Computed values

amorphous MoO3 with 4.1 × 10¹⁴ OH/cm² (model of Mo native oxide), reaction Mo(NtBu)2(NMe2)2 → Mo(NtBu)2(NMe2)* + NMe2* (Mo(NtBu)2(NMe2)2 = bis(tert-butylimido)bis(dimethylamido)molybdenum), A = 1.46 nm², P = 10 Pa
functional: transition-state theory on rev-vdW-DF2//r2SCAN+rVV10
remark: this method missed its lab check on sticking probabilities; an electron probably moves on adsorption; from a constrained structure, not a true saddle; one patch of a glass that a learned potential made; the adsorbed molecule is an ion; with estimated vibrations
log10 of the first-order rate constant for reaction of the adsorbed species, in s⁻¹, at 250 °C: 3.2

bare TiN(100), reaction butanal → C4H7O* + H* (by C-H scission, with the H going to the surface's N), 1.16 nm² cell, gas at 10 Pa
functional: transition-state theory on rev-vdW-DF2//r2SCAN+rVV10
remark: this method missed its lab check on sticking probabilities; the path was followed in a higher electronic state; with estimated vibrations
log10 of the first-order rate constant for reaction of the adsorbed species, in s⁻¹, at 250 °C: 4.4

amorphous Si3N4 with 4.3 NH2 and 4.3 NH per nm², reaction [C2H3O2]* + MoO2Cl2 → Cl* + [C2H3O2]MoO2Cl at a full inhibitor layer of acetic acid (bound by AcOH + NH2* → C2H3O2* + NH3; 4.3 per nm²), less one molecule per cell,, 1.16 nm² cell, gas at 10 Pa
functional: transition-state theory on ωB97M-V//r2SCAN+rVV10
remark: not checked against measurements; from a constrained structure, not a true saddle; its edge-sharing tetrahedra may be unusually reactive; one patch of a glass that a learned potential made; the slab has a lower form; with estimated vibrations
log10 of the first-order rate constant for reaction of the adsorbed species, in s⁻¹, at 400 °C: -1.4

a-SiO2 (4.1 OH/nm²), reaction O-H* + Hf(MeCp)2Me(OMe) → O-Hf(MeCp)2Me* + MeOH (Hf(MeCp)2Me(OMe) = methoxo(methyl)bis(methylcyclopentadienyl)hafnium) at a full inhibitor layer of acetic acid (bound by AcOH + OH* → C2H3O2* + H2O; 3.4 per nm²), less one molecule per cell,, A = 1.45 nm², P = 10 Pa
functional: transition-state theory on HSE06-D3(BJ)//r2SCAN+rVV10
remark: not checked against measurements; one patch of a glass that a learned potential made; the slab has a lower form; with estimated vibrations
log10 of the first-order rate constant for reaction of the adsorbed species, in s⁻¹, at 250 °C: 2.5